Simulation summary

According to MACE-MPA-0 (machine-learned potential), LuAlO3 (lutetium aluminum oxide) (R3c, No. 161) has an energy relative to the R-3c structure of -1.91 meV/atom.

At the PBE level, CaIrO3-type Ga2O3 (Cmcm) (remark: doubtful: it includes the strain energy of another functional's geometry) shows an energy relative to the R-3c structure of 253.5 meV/atom.

According to PBEsol, LaInO3 (lanthanum indium oxide) (Pm-3m, No. 221) has an energy relative to the R-3c structure of 268.6 meV/atom.

According to r2SCAN, B-type Sc2O3 (C2/m) (remark: doubtful: it includes the strain energy of another functional's geometry) has an energy relative to the R-3c structure of 29.58 meV/atom.

At the MACE-MPA-0 (machine-learned potential) level, ferroelectric LiNbO3 (R3c) (started as Cc) shows an energy relative to the R-3c structure of -33.90 meV/atom.

At the WC level, In2O3 (R-3) (remark: doubtful: it includes the strain energy of another functional's geometry) shows an energy relative to the R-3c structure of 64.80 meV/atom.

According to rigid-ion Morse (force field), Al2O3 (aluminum oxide) (R-3, No. 148) has an energy relative to the R-3c structure of 111.0 meV/atom.

According to PBE, LaGaO3 (Pm-3m) (remark: doubtful: it includes the strain energy of another functional's geometry) has an energy relative to the R-3c structure of 57.18 meV/atom.

According to PBE, LaFeO3 (lanthanum iron oxide) (R-3c, No. 167) (R3c before relaxation) (remark: doubtful: it includes the strain energy of another functional's geometry) has an energy relative to the R-3c structure of -0.22 meV/atom.

According to PBE+D3, LaAlO3 (lanthanum aluminum oxide) (I4/mcm, No. 140) has an energy relative to the R-3c structure of 0.38 meV/atom.

At the LAK level, LaAgO3 (lanthanum silver oxide) (R-3c, No. 167) (R3c before relaxation) shows an energy relative to the R-3c structure of 0.00 meV/atom.

According to PBE, LaGaSe3 (R3c) (remark: doubtful) has an energy relative to the R-3c structure of -58.06 meV/atom.

At the PBE level, A-type Y2O3 shows an energy relative to the R-3c structure of 19.74 meV/atom.

According to PBEsol, CuNbO3 (copper niobium oxide) (R3c, No. 161) has an energy relative to the R-3c structure of -0.65 meV/atom.

According to SevenNet-l3i5 (machine-learned potential), YTiO3 (Pm-3m) has an energy relative to the R-3c structure of 180.6 meV/atom.

According to PBEsol, KBe2BO3F2 (R32, No. 155) (starting from the C2 structure) has an energy relative to the R-3c structure of 0.00 meV/atom.